RPBE predicts that Ag replacing Si at the (110) twin boundary in NiSi with the MnP structure (1 solute atom per 0.68 nm²) (remark: not checked against measurements) has a minimum segregation energy over all sites, relative to a substitutional site in bulk NiSi (negative if bound) of -0.49 eV.